DFT results

Formula, Symmetry, Case, Theory, Remark, Result
NiB, Pnma, (210) surface, the study of adsorption in HSE06+D4 (starting from r2SCAN's structures), -, E_ads(H) from HSE06+D4 -0.48 eV; CO adsorption energy (HSE06+D4) -1.43 eV; HSE06-D4 adsorption energy of H relative to that of CO 0.95 eV
monoclinic Cu₂SiSe₂S, Cc, "(010) surface plane, slab: large", the study of adsorption in HSE06+D4 (starting from r2SCAN's structures), at this coverage, E_ads(H) from HSE06+D4 0.15 eV
monoclinic Ni₂Sb, C2/m, (100) surface plane, the study of adsorption in HSE06+D4 (starting from r2SCAN's structures), -, E_ads(H) from HSE06+D4 0.00 eV; CO adsorption energy (HSE06+D4) -1.23 eV; HSE06-D4 adsorption energy of H relative to that of CO 1.23 eV
monoclinic LiSr₂Zn₂GaN₄, C2/m, (401) surface plane, the study of adsorption in HSE06+D4 (starting from r2SCAN's structures), at this coverage, E_ads(H) from HSE06+D4 -0.26 eV
trigonal Nb₄CuC₃Bi, P3m1, (0001) surface plane, the study of adsorption in HSE06+D4 (starting from r2SCAN's structures), -, E_ads(H) from HSE06+D4 -0.52 eV
orthorhombic ordered ZrGe₀.₅Si₁.₅, Amm2, (102) surface plane, the study of adsorption in HSE06+D4 (starting from r2SCAN's structures), -, E_ads(H) from HSE06+D4 -0.69 eV
orthorhombic Cu₂NiGe, Pmmn, (201) surface plane, the study of adsorption in HSE06+D4 (starting from r2SCAN's structures), -, E_ads(H) from HSE06+D4 -0.64 eV
tetragonal Na₃VSe₄, P4̄2₁c, "(101) surface plane, slab: large", the study of adsorption in HSE06+D4 (starting from r2SCAN+rVV10's structures), -, E_ads(H) from HSE06+D4 -0.03 eV
PdPtSi2, P21/m, (011) surface, the study of adsorption in HSE06+D4 (starting from r2SCAN's structures), -, E_ads(H) from HSE06+D4 -0.88 eV; CO adsorption energy (HSE06+D4) -0.83 eV; HSE06-D4 adsorption energy of H relative to that of CO -0.05 eV
orthorhombic CaPdInPb, Cmc2₁, (010) surface plane, the study of adsorption in HSE06+D4 (starting from r2SCAN's structures), -, E_ads(H) from HSE06+D4 -0.16 eV; CO adsorption energy (HSE06+D4) -0.69 eV; HSE06-D4 adsorption energy of H relative to that of CO 0.54 eV
Ni2CuZn2Ga, P4/mmm, (103) surface, the study of adsorption in HSE06+D4 (starting from r2SCAN's structures), -, E_ads(H) from HSE06+D4 -0.54 eV; CH₃ adsorption energy (HSE06+D4) 0.69 eV; HSE06-D4 adsorption energy of H relative to that of CH₃ -1.23 eV
rhombohedral Hf₃Au₂C₂, R3̄m, (0001) surface plane, the study of adsorption in HSE06+D4 (starting from r2SCAN's structures), -, E_ads(H) from HSE06+D4 0.22 eV; OH adsorption energy (HSE06+D4) 0.25 eV; HSE06-D4 adsorption energy of H relative to that of OH -0.03 eV
orthorhombic CdIn₂GeP₄, Pmn2₁, (110) surface plane, the study of adsorption in HSE06+D4 (starting from r2SCAN+rVV10's structures), -, E_ads(H) from HSE06+D4 0.39 eV
B2 IrAl, Pm-3m, (110) surface, the study of adsorption in HSE06+D4 (starting from r2SCAN's structures), -, E_ads(H) from HSE06+D4 -0.86 eV; CO adsorption energy (HSE06+D4) -2.39 eV; HSE06-D4 adsorption energy of H relative to that of CO 1.53 eV
cubic Cu₇Ge, Fm3̄m, (111) surface plane, the study of adsorption in HSE06+D4 (starting from r2SCAN's structures), -, E_ads(H) from HSE06+D4 -0.66 eV; E_ads(S) from HSE06+D4 -1.52 eV; ΔE_H* − ΔE_S* at the HSE06-D4 level 0.86 eV
orthorhombic Sr₂Bi₃O₆, Imm2, "(010) surface plane, slab: large", the study of adsorption in HSE06+D4 (starting from r2SCAN's structures), -, E_ads(H) from HSE06+D4 -0.64 eV
trigonal NiCuAl₃, P3̄m1, (112̄0) surface plane, the study of adsorption in HSE06+D4 (starting from r2SCAN's structures), -, E_ads(H) from HSE06+D4 -0.50 eV
MoAlB MAB phase, Cmcm, (010) surface, the study of adsorption in HSE06+D4 (starting from r2SCAN's structures), -, E_ads(H) from HSE06+D4 -0.76 eV
monoclinic K₈FeSb₇S₁₆, C2, "(110) surface plane, slab: large", the study of adsorption in HSE06+D4 (starting from r2SCAN+rVV10's structures), on one of two sides that nearly tie, E_ads(H) from HSE06+D4 -0.31 eV
CuSi2P3, Cc, "(010) surface, slab: large", the study of adsorption in HSE06+D4 (starting from r2SCAN's structures), at this coverage, E_ads(H) from HSE06+D4 -0.19 eV
Zr3Os2Hg2, I4/mmm, (001) surface, the study of adsorption in HSE06+D4 (starting from r2SCAN's structures), -, E_ads(H) from HSE06+D4 0.50 eV
rhombohedral Pd₄Bi, R3̄m, (0001) surface plane, the study of adsorption in HSE06+D4 (starting from r2SCAN's structures), -, E_ads(H) from HSE06+D4 -0.82 eV; E_ads(S) from HSE06+D4 -0.85 eV; ΔE_H* − ΔE_S* at the HSE06-D4 level 0.03 eV
orthorhombic Zr₂AlSi₃, Amm2, (001) surface plane, the study of adsorption in HSE06+D4 (starting from r2SCAN's structures), on one of two sides that nearly tie, E_ads(H) from HSE06+D4 0.03 eV
orthorhombic SiC, Aem2, "(010) surface plane, slab: large", the study of adsorption in HSE06+D4 (starting from r2SCAN's structures), -, E_ads(H) from HSE06+D4 -0.74 eV
tetragonal ZnInGaS₄, I4̄, (110) surface plane, the study of adsorption in HSE06+D4 (starting from r2SCAN+rVV10's structures), -, E_ads(H) from HSE06+D4 0.36 eV
NiP, Cmcm, (110) surface, the study of adsorption in HSE06+D4 (starting from r2SCAN's structures), -, E_ads(H) from HSE06+D4 -0.72 eV; E_ads(S) from HSE06+D4 -0.64 eV; ΔE_H* − ΔE_S* at the HSE06-D4 level -0.08 eV
monoclinic KBa₃Cu₈S₈, C2/m, (221) surface plane, the study of adsorption in HSE06+D4 (starting from r2SCAN's structures), -, E_ads(H) from HSE06+D4 -0.05 eV; CH₃ adsorption energy (HSE06+D4) 0.74 eV; HSE06-D4 adsorption energy of H relative to that of CH₃ -0.80 eV
orthorhombic ScNiC₂, Amm2, (100) surface plane, the study of adsorption in HSE06+D4 (starting from r2SCAN's structures), -, E_ads(H) from HSE06+D4 -1.03 eV; CO adsorption energy (HSE06+D4) -2.03 eV; HSE06-D4 adsorption energy of H relative to that of CO 1.00 eV
orthorhombic ordered Bi₂Se₁.₅S₁.₅, Pmc2₁, (010) surface plane, the study of adsorption in HSE06+D4 (starting from r2SCAN+rVV10's structures), at this coverage, E_ads(H) from HSE06+D4 0.64 eV
rhombohedral Pd₄Sb, R3̄m, (0001) surface plane, the study of adsorption in HSE06+D4 (starting from r2SCAN's structures), -, E_ads(H) from HSE06+D4 -0.76 eV; E_ads(S) from HSE06+D4 -0.64 eV; ΔE_H* − ΔE_S* at the HSE06-D4 level -0.11 eV
cubic ordered W₀.₇₅Mo₀.₂₅, Fm3̄m, (110) surface plane, the study of adsorption in HSE06+D4 (starting from r2SCAN's structures), -, E_ads(H) from HSE06+D4 -0.96 eV
LiZrTiTaC2S2, R-3m, (0001) surface, the study of adsorption in HSE06+D4 (starting from r2SCAN's structures), -, E_ads(H) from HSE06+D4 0.76 eV